Q: What does rev-vdW-DF2 give for Sr substituting for Ca in Ca2Rh3Pt (R-3m) (1 in 8)?
A: The electronic DOS in a window of about ±0.4 eV centered on the Fermi energy is 0.867 states/eV per atom.

Task: estimate the HSE06 hybrid DFT result for Ir$_3$ScB$_2$ (P6/mmm) (remark: doubtful: the cell's symmetry or starting geometry may have kept it from a lower structure).
Answer: electronic DOS in a window of about ±0.4 eV centered on the Fermi energy 0.176 states/eV per atom

Task: estimate the vdW-DF-cx result for a neutral Nb-on-Sn antisite defect (site 1 of 2) in a sheet of Sn$_3$NbS$_8$ (supercell size: 36 atoms).
Answer: electronic DOS in a window of about ±0.4 eV centered on the Fermi energy 0.205 states/eV per atom

Task: estimate the r2SCAN meta-GGA result for a neutral vacancy on the Ca sublattice in InZn$_2$Ca$_2$ (P4/mbm) (supercell size: 30 atoms).
Answer: electronic DOS in a window of about ±0.4 eV centered on the Fermi energy 0.527 states/eV per atom